Calculated properties

the reaction Al(N(CH3)2)Cl* → Al(N(CH3)2)* + Cl* on Al/Ir-terminated IrAl(110) by optB88-vdW//rev-vdW-DF2 (remark: the same calculation in rev-vdW-DF2 missed its lab check) => activation energy (E_a) relative to the adsorbed reactant state 0.93 eV
loss of one Br atom from adsorbed SiH2Br to the surface, forming SiH2* and Br*, on Si-terminated WSi2(112) in the tetragonal phase by r2SCAN+rVV10//rev-vdW-DF2 (remark: the same calculation in rev-vdW-DF2 missed its lab check) => activation energy (E_a) relative to the adsorbed reactant state 0.46 eV
Mo(NH3)F6(ad) → Mo(NH2)F6(ad) + H(ad) on β-Mo2N(001) (Mo/N-terminated) by r2SCAN+rVV10//rev-vdW-DF2 (remark: the same calculation in rev-vdW-DF2 missed its lab check; may include the slab's own magnetism; the barrier may be too low, as DFT didn't follow the whole path) => activation energy (E_a) relative to the adsorbed reactant state 2.04 eV
the reaction TiCl4* → TiCl3* + Cl* on Si/Ti-terminated C54-TiSi2(131) (axes a < b < c) by optB88-vdW//rev-vdW-DF2 (remark: the same calculation in rev-vdW-DF2 missed its lab check; the saddle has no imaginary mode on a rigid slab; it probably has a faster way to split) => activation energy (E_a) relative to the adsorbed reactant state 0.08 eV, apparent activation energy relative to the gas-phase reactant -3.17 eV
the reaction CCHC* → CHC* + C* on Ru(10-11) by RPBE//rev-vdW-DF2 => activation energy (E_a) relative to the adsorbed reactant state 0.32 eV
SiOC(CH3)(CHC(CH3)(O))* → acac* + Si* on the Mo(321) surface, acac: acetylacetonate by r2SCAN+rVV10//rev-vdW-DF2 (remark: the same calculation in rev-vdW-DF2 missed its lab check) => activation energy (E_a) relative to the adsorbed reactant state 0.05 eV
dissociation of adsorbed SiCl2CH3 into adsorbed SiClCH3 and Cl on W(110) by r2SCAN+rVV10//rev-vdW-DF2 (remark: the same calculation in rev-vdW-DF2 missed its lab check; further bonds break past the saddle) => activation energy (E_a) relative to the adsorbed reactant state 0.08 eV
the reaction CHCC* → CHC* + C* on Al/Sc-terminated Al3Sc(111) by optB88-vdW//rev-vdW-DF2 (remark: the same calculation in rev-vdW-DF2 missed its lab check; a much lower path may exist) => activation energy (E_a) relative to the adsorbed reactant state 1.23 eV